{"formula": "isolated slab with 8 metal-atom layers built from bulk P42/nmc Hf0.5Zr0.5O2 in the (001) orientation", "case": "alternating Hf/Zr planes, 2 F substituting for each of 2 O per 26 Å² per side, indexed to a 3.6 × 3.6 × 5.2 Å cell", "xc": "r2SCAN+rVV10", "remark": "not checked against measurements; it may have no barrier to the lower form; only metastable", "⟨d_bond⟩ in cation layer 7 from the higher-E_vac face [angstrom]": 2.154, "⟨d_bond⟩ in cation layer 8 from the higher-E_vac face [angstrom]": 2.084}
{"formula": "a free-standing (101) film of 8 cation layers cut from polar orthorhombic (Pca21) ZrO2", "case": "polar axis c, with 1 HF taken up on each face per 37 Å² cell", "xc": "r2SCAN+rVV10", "remark": "not checked against measurements; it may have no barrier to the lower form; only metastable", "avg. bond length (cation layer no. 7 from the +P surface) [angstrom]": 2.130, "avg. bond length (cation layer no. 8 from the +P surface) [angstrom]": 2.073}